Calculated properties

a-SiO<sub>2</sub> (4.1 Si-CH<sub>3</sub>/nm²), N atom (in a molecule with no bond to the surface; bonded to 2 H and C; donating an H bond to O) of intact adsorbed (3-aminopropyl)triethoxysilane, coverage 0.69 per nm²; PBEsol ΔSCF on r²SCAN+rVV10 geometries (remark: its lab check passed, but had no case like this; one small patch, and a learned potential made the glass); N 1s core-level binding energy (CLBE, from the surface's pre-adsorption vacuum level, aligned to one measured peak): 403.33 eV